First-principles data

formula; space group; case; functional; remark; result; experiment
Sc₃Ir₃BGe₂; #157; neutral boron self-interstitial, 27-atom cell; r²SCAN; -; largest displacement of a host atom 0.876 Å; -
IrRh₃; #221; (111)-oriented surface, 10.9 Å film; PET-MAD-S 1.6 (machine-learned potential); -; E_surf 2.3 J/m²; -
Mn₂PtNi₅; #55; neutral platinum on the manganese site, 32-atom cell; PBEsol; -; "average outward displacement of the defect's nearest neighbors 0.027 Å; largest displacement of a host atom 0.052 Å"; -
Cd₂ZnTe₃; #5; (100)-oriented surface, 13.5 Å film; HSE06; -; calculated energy band gap 2.1 eV; -
Pd₃Ni₃Ag₂Sn₄; #10; neutral missing palladium atom (11-fold site), 24-atom cell, from the pure elements; SevenNet-0 (machine-learned potential); -; defect formation enthalpy ΔH_f 0.6 eV; -
post-perovskite MgSiO₃; -; -; DD-RSH-CAM; -; "calculated max. energy gap near E_F 9.044 eV; calculated electronic gap between occupied and empty levels 9.044 eV"; MgSiO3 (enstatite, Pbca): band gap 8.8 eV (300 K, normal-incidence specular reflectance)
Ca₃Pt₂Rh₂Ge₄; #71; neutral rhodium on the germanium site (3-fold site), 33-atom cell; MVS; -; mean density of states in a window of roughly ±0.4 eV centred on E_F 0.400 states/eV per atom; -
TaNbW2Se8; P3m1; In substituting for W (site 2 of 2), 1 in 8; LDA; doubtful: the cells may differ in a second way, such as a distortion that only some of them made, so their differences needn't come from the stated change; mean density of states in a window of roughly ±0.4 eV centred on E_F 0.517 states/eV per atom; -
In₂PAs; #31; (010)-oriented surface, 17.0 Å film; MGGAC; -; conduction band minimum below the vacuum level 3.9 eV; -
Nb₂WMo₈; #12; (001)-oriented surface, 20.4 Å film; SG4; -; mean density of states in a window of roughly ±0.2 eV centred on E_F 0.712 states/eV per atom; -
Ge₃Si; #5; arsenic-on-silicon substitution (next to 3 Ge and 1 Si), 1 in 6; HSE06; -; "calculated max. energy gap near E_F 0.908 eV; calculated electronic gap between occupied and empty levels 0.000 eV"; -
RuTlF₆; #148; titanium-on-ruthenium substitution, 1 in 4; RS-DDH; -; "calculated max. energy gap near E_F 1.818 eV; calculated electronic gap between occupied and empty levels 0.000 eV; net spin magnetisation per cell 8 Bohr magnetons; highest spin magnetic moment among all atomic sites 1.919 Bohr magnetons"; -
NiGe₄; #125; (101)-oriented surface, 7.6 Å film; WC; doubtful; mean density of states in a window of roughly ±0.2 eV centred on E_F 0.301 states/eV per atom; -
AgCuSnTe₃; #11; -; PBEsol; -; "lattice constant a 8.234 Å; cell length b 4.292 Å; cell parameter along the c axis 8.610 Å; theoretical density 7.348 g/cc; mean nearest-neighbour distance 2.747 Å; β (conventional cell) 91.64 deg"; -
Sc₃GaO₆; #36; neutral missing gallium atom, 40-atom cell, from the pure elements; LDA; doubtful: it includes the strain energy of another functional's geometry; defect formation enthalpy ΔH_f 8.9 eV; -
Y₂ScIrGa₃Ge₂; #38; -; PET-MAD-S 1.6 (machine-learned potential); -; bulk modulus K 90 GPa; -